First-principles data

Compound  Space group  Case  Theory  Computed band gap [eV]  measured
Ca3Ag4In2  C2/m, No. 12  uniaxial strain ∥ [100]: +2.4%, transverse dimensions constant  DFT-PBEsol  0.00  -
TiWCSi  R3m, No. 160  -1.2% biaxial strain parallel to (0001)  DFT-HSE06  0.00  -
NaPb2F5  I4/mmm, No. 139  -  DFT-HSE06  5.23  -
LaTaN2O  Fmmm  +1.5% uniaxial strain along [100]  DFT-r2SCAN  0.94  unstrained LaTaN2O (perovskite): optical gap = 2.0 eV (powder, 298 K, diffuse reflectance onset)
GaNbO4  C2/m  -  rMGGAC  4.24  -
Zn3CdGa2N2O4  P1, No. 1  uniaxial strain ∥ [100]: +1.5%, transverse dimensions constant  DFT-HSE06  2.12  -
Sr2PbSb2  Cmc21, No. 36  -  HSEsol  0.57  -
LiPbTeF  P4/nmm, No. 129  -  WC  1.00  -
NaAg2VS3Se  Cm, No. 8  -  DFT-HSE06  1.70  -
V2CTe  P63/mmc  -  HSE12s  0.00  -
MoZrSeTe3  P3m1  -  DFT-r2SCAN  0.00  -
Tl4SiC4  P63mc, No. 186  -  TASK  0.00  -